First-principles data

According to r2SCAN+rVV10 shifted to the HSE06 gap, C11H18N4O5SZn in P-1, no. 2 has a refractive index in the long-wavelength limit of 1.66, an electronic part of the relative permittivity (ε_el) of 2.74, a refractive index n (λ = 589 nm) of 1.68, a long-wavelength refractive-index anisotropy of 0.158, an optical anisotropy Δn (589 nm) of 0.173 and a V-number of 42. According to r2SCAN+rVV10 shifted to the HSE06 gap, K2S2 in P-62m, no. 189 has a refractive index in the long-wavelength limit of 1.79, an electronic part of the relative permittivity (ε_el) of 3.21, a refractive index n (λ = 589 nm) of 1.84, a long-wavelength refractive-index anisotropy of 0.258, an optical anisotropy Δn (589 nm) of 0.289 and a V-number of 23.